[AM05] Zr2MnIn2S6(010) (C2/m), t_film = 10.9 Å (remark: not the ground state): E_vac − E_VBM = 5.04 eV